- LaAg₂Al₂ (I4/mmm), 1.5 GPa: HSEsol softest optical mode frequency at q = 0 (negative if unstable) 59.95 cm^-1
- TiCuIn (P6₃/mmc): DFT-PBEsol softest optical mode frequency at q = 0 (negative if unstable) 77.52 cm^-1, ρph(300 K) in the ab plane 82.08 μΩ-cm, phonon resistivity ρph parallel to c at T = 300 K 15.26 μΩ-cm, electron-phonon coupling parameter 0.454, electron mean free path λ (300 K) 3.201 nm